Simulation summary

At the r2SCAN+rVV10 level, Ba₂SbAs₂ (space group P4/mbm) shows an average Bader volume per Ba atom of 27.4 Å³, an average Bader volume per Sb atom of 39.2 Å³ and an average Bader volume per As atom of 29.8 Å³.
At the r2SCAN+rVV10 level, CaPb3S4 (space group Cmmm) shows a lead 6s occupation number per atom of 1.9, a normalized first moment of the occupied Pb 6s projected density of states about the VBM of -7.48 eV, a lead 6p occupation number per atom of 1.5, a sulfur 3p occupation number per atom of 4.9 and a normalized first moment of the occupied S 3p projected density of states about the VBM of -2.84 eV.
According to r2SCAN meta-GGA, Fe₅Co₃ (space group P4/mmm) has a CIELAB lightness L* of 77, a CIELAB a* of 2, a b* coordinate in CIELAB colour space of 1 and a C* (CIELAB color) of 3.
At the r2SCAN meta-GGA level, ScCr₂GeS₆ (space group R3) shows a scandium 3d occupation number per atom of 1.6, a chromium 3d occupation number per atom of 4.7, a centroid of the occupied Cr 3d PDOS (EF = 0) of -3.15 eV, a germanium 4s occupation number per atom of 1.6, a centroid of the occupied Ge 4s PDOS (EF = 0) of -8.22 eV and a germanium 4p occupation number per atom of 2.0.
At the r2SCAN+rVV10 shifted to the HSE06 gap level, ordered Sn₀.₂Ge₀.₈Te₀.₈Se₀.₂ (space group R3m) shows an ordinary refractive index at 589 nm of 5.62 and a refractive index at 589 nm for light polarized along c of 6.23.
At the r2SCAN meta-GGA level, La2Rh4CuGa3 (space group P-4m2) shows a rigidity modulus of 26.3 GPa, a tensile modulus of 73.8 GPa, a Poisson ratio (ν) of 0.40, a ρ_calc of 8.63 g/cm^3, a bulk modulus of 126 GPa and a Ranganathan–Ostoja-Starzewski anisotropy index of 0.48.
At the r2SCAN meta-GGA level, Sc₃Se (space group Pnma) shows a bulk modulus B0 of 68 GPa.
According to r2SCAN+U, CaCr₄(PO₄)₄ (space group P1) has an elastic tensor component C44 of 40.1 GPa, an elastic tensor component C55 of 48.4 GPa, an elastic tensor component C66 of 32.1 GPa, an elastic tensor component C14 of 0.4 GPa, an elastic tensor component C15 of -33.1 GPa and an elastic tensor component C16 of 2.9 GPa.
According to r2SCAN meta-GGA, CuZn2GeSe4 (space group I-42m) has a visible light transmittance of a 10 nm film of 66 %, a hyperbolic window width of 0.27 eV and an interband ε2 averaged over 800–2500 nm of 2.5.
At the r2SCAN meta-GGA level, Rh₅Ge₇ (space group I4mm) shows a rigidity modulus of 61.7 GPa, a tensile modulus of 164 GPa, a Poisson ratio (ν) of 0.33, a ρ_calc of 8.74 g/cm^3, a bulk modulus of 158 GPa and a Ranganathan–Ostoja-Starzewski anisotropy index of 0.26.
At the r2SCAN meta-GGA level, RhIr₂O₆ (space group P321) shows a ⟨q_Bader⟩(Rh) of 1.58 e, a ⟨q_Bader⟩(Ir) of 1.89 e and a ⟨q_Bader⟩(O) of -0.89 e.
According to r2SCAN+U, Ba₂CuMo₂F₁₄ (space group C2/c) has a dNN(Cu–F) of 1.83 angstrom, a dNN(Mo–F) of 1.90 angstrom and a dNN(Ba–F) of 2.55 angstrom.
At the r2SCAN+U level, AgCoScCl6 (space group P-31c) shows an electron density-of-states effective mass of 19 mₑ, an effective DOS Nc (T = 300 K) of 2e+21 per cm³, an energy of the next same-spin conduction band above the lowest conduction band of 0.53 eV, a hole effective mass of 2.9 mₑ, a hole DOS effective mass of 6.2 mₑ and an effective DOS Nv (T = 300 K) of 3.9e+20 per cm³.
According to r2SCAN meta-GGA, HfAl₂ (space group I4₁/amd) has an E_form of -0.47 eV/atom.
According to r2SCAN meta-GGA, Y₃HgCd₃Ga₂ (space group P6̄2m) has an Y 4d contribution to N(EF) in states per eV per Y atom of 0.53, a Hg 5d contribution to N(EF) in states per eV per Hg atom of 0.009, a Cd 4d contribution to N(EF) in states per eV per Cd atom of 0.009, a Ga 4s contribution to N(EF) in states per eV per Ga atom of 0.006 and a Ga 4p contribution to N(EF) in states per eV per Ga atom of 0.28.
At the r2SCAN+rVV10 level, RbK₂YCl₆ (space group R3) shows an in-plane (ab) hole effective mass of 29 mₑ and a m*h,∥c of 35 mₑ.
According to r2SCAN meta-GGA, Na₂Sc₂PaS₆ (space group C2/m) has an electron effective mass m* of 1.40 mₑ.
According to r2SCAN+rVV10, Ba4BiSe2 (space group I41/amd) has a bulk resistivity times mean free path along the axis where the product is largest of 106 ×10⁻¹⁶ Ω m² and a spin polarization P of the electric current of 54 %.
According to r2SCAN meta-GGA, Ca₂MgIn₂ (space group C2/m) has a Vzz at the Mg nucleus of 0.92 ×10²¹ V/m², a quadrupole asymmetry parameter for magnesium of 0.60, a magnitude of the Mg quadrupole coupling constant of 4.45 MHz and a position of the highest-frequency peak in the magnesium NQR spectrum of 1.26 MHz.
At the HSE06 hybrid DFT level, C₁₄H₁₁GdN₂O₁₁ (space group P1̄) shows a calculated band gap of 3.78 eV.
According to r2SCAN meta-GGA, CsRb2PdF5 (space group P4/mbm) has a cesium 5p occupation number per atom of 5.9, a normalized first moment of the occupied Cs 5p projected density of states about the VBM of -6.38 eV, a rubidium 4p occupation number per atom of 6.0, a normalized first moment of the occupied Rb 4p projected density of states about the VBM of -8.38 eV, a palladium 4d occupation number per atom of 8.4 and a normalized first moment of the occupied Pd 4d projected density of states about the VBM of -1.10 eV.
According to r2SCAN meta-GGA, ordered Hf₀.₅Zr₀.₅P (space group P3̄m1) has a Drude plasma frequency of 3.20 eV, a root-mean-square Fermi velocity of 4.91 ×10⁵ m/s, a ρ0λ product of 26.1 ×10⁻¹⁶ Ω m², a plasma frequency along the direction where it is lowest of 2.38 eV, a plasma frequency along the direction where it is highest of 3.54 eV and a ρλ along the most favorable axis of 22.1 ×10⁻¹⁶ Ω m².
According to r2SCAN meta-GGA, CaNi₄Si₂ (space group I4/mcm) has a hyperbolic window width of 0.00 eV and an interband ε2 averaged over 800–2500 nm of 34.
According to r2SCAN+rVV10, BaSe (space group Pm3̄m) has a ⟨q_Bader⟩(Ba) of 1.41 e and a ⟨q_Bader⟩(Se) of -1.41 e.